Simulation summary

Compound; Space group; Functional; Remark; Energy of mixing from Sn2GeSi5 and C2GeSi5 in the Pmm2 structure [meV/atom]
SnCGeSi5; Pmm2; LAK; doubtful: it includes the strain energy of another functional's geometry; 175.0